trigonal In₂NAs in P3m1, trigonal, +1.5% isotropic strain within the (101̄0) plane / TM / electronic density of states near the Fermi level (within about 0.2 eV): 0.191 states/eV per atom / mean Fermi speed: 3.626 10⁵ m/s
MnFeAl2 in Fm-3m / WC / electronic density of states near the Fermi level (within about 0.2 eV): 1.147 states/eV per atom / mean Fermi speed: 2.206 10⁵ m/s / spin polarisation of the electronic states near the Fermi level: -83.52 % / largest atomic spin magnetic moment: 2.072 μ_B